Simulation summary

Compound  Symmetry  Case  Theory  Remark  Result
barium ruthenium germanide BaRu2Ge2  Fddd, orthorhombic  (100) face, 6.3 Å film  r²SCAN+SOC  doubtful: it includes the strain energy of another functional's geometry  surface energy 1.38 J/m2
Mg2FeCo3 intermetallic  R-3m, rhombohedral  -  PBEsol+SOC  -  density of states within about 0.4 eV of the Fermi level 1.085 states/eV per atom; largest spin moment on one atom 2.385 μB; largest orbital moment on one atom, in size 0.082 μB
SnB2O3F2  P31m, trigonal  free-standing 2D crystal, 2 layers  r²SCAN+rVV10  doubtful  electron affinity 10.34 eV
magnesium cadmium mercury telluride Mg2CdHg4Te7  R3m, rhombohedral  neutral point defect v_Te (site 3 of 7), 42-atom cell, from the pure elements  PBEsol  doubtful: it relaxed to a cell whose proportions differ from the given one's by over 8%  defect formation energy 1.37 eV
Sc5ZrRu6 intermetallic  Immm, orthorhombic  -  PET-OMAD-S (machine-learned potential)  -  volume 16.0 Å³/atom
CoFe intermetallic  Pm-3m, cubic  (110) face, 9.9 Å film  EAM (force field)  -  surface energy 1.76 J/m2
MgNi3 intermetallic  P63/mmc, hexagonal  (0001) face, 8.2 Å film  SOGGA  -  work function 4.43 eV
Ba4PdSeI2  P2/m, monoclinic  neutral point defect v_Ba (next to 3 I, 1 Pd and 2 Se), 32-atom cell, from the pure elements  r²SCAN+SOC  doubtful: it includes the strain energy of another functional's geometry  defect formation energy 1.00 eV
B7P2As3Sb2  R3m, rhombohedral  point defect C_B (next to 1 As and 3 P), 1 in 28  PBEsol  -  substitution energy 2.76 eV
TiCo  Pm-3m  -  PBEsol+DMFT  -  largest lasting moment of a d shell in the paramagnet 0.432 μB; largest instantaneous moment of a d shell 1.625 μB
Ge3C2  Imm2, orthorhombic  neutral point defect v_Ge (next to 2 C), 30-atom cell  GFN1-xTB (tight binding)  -  density of states within about 0.4 eV of the Fermi level 0.230 states/eV per atom
NpCuPO  P4/nmm, tetragonal  point defect Y_Np, 1 in 8  r2SCAN  -  density of states within about 0.4 eV of the Fermi level 0.352 states/eV per atom; spin polarisation near the Fermi level 54.96 %; net spin moment of the cell 21.24 μB; largest spin moment on one atom 2.856 μB
ZrNbNiSi2  C2/m  -  HSE06  -  calculated band gap 0.00 eV
LaHCl2  R3m  sheet, 1 layer  rVV10  -  electron affinity 3.61 eV
Pt6AuSn intermetallic  P4/mmm, tetragonal  point defect Ga_Au, 1 in 4  r2SCAN  -  substitution energy -2.04 eV
Pt2Al3 intermetallic  P-3m1, trigonal  point defect Mg_Pt, 1 in 18  SCAN  doubtful: it includes the strain energy of another functional's geometry  substitution energy 3.70 eV
Zr8C5N3  R-3m, rhombohedral  point defect B_N, 1 in 6  HSE06  doubtful: it includes the strain energy of another functional's geometry  substitution energy 2.77 eV
hafnium zirconium nitride Hf3Zr4N7  R3, rhombohedral  point defect C_N (site 2 of 3), 1 in 14  OFR2  doubtful: it includes the strain energy of another functional's geometry  substitution energy 1.49 eV
rubidium thallium iodide RbTl3I4  Cmmm, orthorhombic  neutral point defect O_i, 32-atom cell  HSE06  -  calculated widest gap near the Fermi level 2.812 eV; calculated gap between filled and empty levels 2.812 eV
Sn2Pt3SSe9  P3m1, trigonal  -  HSE06+D3(BJ)  -  calculated gap between filled and empty levels 0.000 eV
Hf6AlAs2  P-62m  -  r2SCAN  -  volume 19.5 Å³/atom
MnGa2O4  C2/m  (010) surface, 7.5 Å film  PBEsol  not the ground state  surface energy 1.20 J/m2
strontium iridium gallium germanide SrIr4Ga2Ge4  I-42m, tetragonal  (001) face, 13.4 Å film  PBEsol  -  surface energy 1.79 J/m2
2H-CuAlO2  P63/mmc, hexagonal  point defect Sc_Cu, 1 in 8  HSE06  -  calculated widest gap near the Fermi level 1.451 eV; calculated gap between filled and empty levels 0.418 eV